{"compound": "monoclinic CaSe7O15", "space_group": "Pm", "method": "r²SCAN+rVV10", "density [g/cm^3]": 4.21, "cohesive energy of the solid [eV per atom]": 3.76}